First-principles data

r²SCAN predicts that orthorhombic IrCo5Al6 [Cmmm, orthorhombic] (remark: without LO-TO splitting) has a top optical phonon of 441 cm-1.
WC gives tetragonal SrAgTeBr [P4/nmm, tetragonal] a mean electron mass of 0.17 m_e.
LDA gives CoCN2 [P63/mmc] a density of states within about 0.2 eV of the Fermi level of 0.347 states/eV per atom, a shear modulus (Hill average) of 77.28 GPa, a Young's modulus (Hill average) of 206.3 GPa, an elastic constant C11 of 250.7 GPa, an elastic constant C12 of 110.3 GPa and an elastic constant C13 of 192.0 GPa.
r²SCAN gives hexagonal ordered LuTe0.5S0.5 [P6_3/mmc, hexagonal] an energy of formation of -1.75 eV/atom.
MACE-MPA-0+D3(BJ) (machine-learned potential) predicts that trigonal Pb2Hg2STe3 [P3m1, trigonal] has an energy of formation of -0.11 eV/atom.
r²SCAN gives tetragonal Nb5CoZn4 [P4/mmm, tetragonal] a volume of 15.6 Å³/atom.
DSH gives MgVI4 [P2/m] a net moment of 0.50 μB/atom.
PBE+U predicts that rhombohedral CaV3O6 [R3m, rhombohedral] has a lattice constant a of 11.44 Å and a lattice constant c of 2.885 Å.
LDA gives tetragonal Ir5CuAl4 [P4/mmm, tetragonal] (remark: doubtful: it includes the strain energy of another functional's geometry) an energy of formation of -0.80 eV/atom.
PBEsol gives GeBi2Se4 [R-3m] (-0.8% biaxial strain in the (0001) plane) a volume of 24.5 Å³/atom.
PBEsol gives GeMgSe2 [Cmc21] an energy of formation of -0.63 eV/atom.
PET-OMAD-S (machine-learned potential) predicts that cubic K2CaPbBr6 [Fm-3m, cubic] has a volume of 37.9 Å³/atom.
PBEsol predicts that tetragonal Ti5WMn4 [P4/mmm, tetragonal] (at p = 16 GPa) has a density of states within about 0.2 eV of the Fermi level of 1.015 states/eV per atom.
HSE06 predicts that tetragonal CaPtPdGe2 [I-4m2, tetragonal] (lattice parameters set to CaCoPdGe2 values) has a theoretical band gap of 0.00 eV.
GAM predicts that trigonal Ga2AlAs2Bi [P3m1, trigonal] has a shear modulus (Hill average) of 26.55 GPa, a Young's modulus (Hill average) of 65.93 GPa, an elastic constant C11 of 78.91 GPa, an elastic constant C12 of 28.07 GPa, an elastic constant C13 of 18.89 GPa and an elastic constant C33 of 93.12 GPa.
PET-MAD-S 1.6+D3(BJ) (machine-learned potential) predicts that monoclinic GeBiSe [C2/m, monoclinic] has an energy of formation of -0.09 eV/atom.